According to r2SCAN meta-GGA, orthorhombic RePt3Fe4 (Fmm2) (remark: not the ground state; doubtful: it includes the strain energy of another functional's geometry) has an E_mix (ref. ReFe and PtFe, both Pmma) of 126.1 meV atom⁻¹.